[r2SCAN] indium gallium zinc oxide in P2/m, point defect V_{O}, ordered rows of gallium and zinc, defect charge 0, at the oxygen position 1.88 to 2.15 Å from 2 Ga and 1.97 Å from 2 Zn (remark: such values missed their lab check, which had only other elements): initial-state Ga 2p core-level binding energy shift relative to the pristine crystal for an atom 1.6 Å from the defect center = 0.15 eV, initial-state Zn 2p core-level binding-energy shift relative to the perfect crystal, averaged over 2 atoms 1.7 Å from the defect center = 0.80 eV, initial-state Ga 2p core-level binding energy shift relative to the pristine crystal for an atom 2.4 Å from the defect center = 0.20 eV
[r2SCAN] wurtzite GaN in P63mc, Li on Ga's site, charge -2 (remark: such values missed their lab check, which had only other elements): initial-state Ga 2p core-level binding-energy shift relative to the perfect crystal, averaged over 9 atoms 3.1 Å from the defect center = -0.95 eV, initial-state Ga 2p core-level binding-energy shift relative to the perfect crystal, averaged over 3 atoms 3.2 Å from the defect center = -0.95 eV
[r2SCAN] beta-Ga2O3 in C2/m, C on O's site, charge +4, on the O site with 3 Ga at 1.84 to 1.94 Å (remark: such values missed their lab check, which had only other elements): initial-state Ga 2p core-level binding energy shift relative to the pristine crystal for an atom 1.3 Å from the defect center = 2.27 eV, initial-state Ga 2p core-level binding energy shift relative to the pristine crystal for an atom 1.9 Å from the defect center = 1.54 eV, initial-state ΔEB(Ga 2p), defective minus perfect crystal, for a single atom 3.6 Å from the defect centre (lower signed value of 2 site types there) = 1.56 eV, Ga 2p BE shift vs. defect-free bulk in the initial-state approximation (single atom 3.6 Å from the defect centre, higher-valued of 2 environments at this distance) = 1.87 eV, initial-state Ga 2p core-level binding energy shift relative to the pristine crystal for an atom 3.8 Å from the defect center = 1.60 eV
[r2SCAN] zincblende gallium monoarsenide, O_{As}–As_{Ga}, charge state +1 (remark: such values missed their lab check, which had only other elements; one k-point can split like atoms by about 0.3 eV): initial-state Ga 2p core-level binding-energy shift relative to the perfect crystal, averaged over 3 atoms 2.6 Å from the defect center = 0.68 eV, initial-state Ga 2p core-level binding energy shift relative to the pristine crystal for an atom 4.3 Å from the defect center = 0.29 eV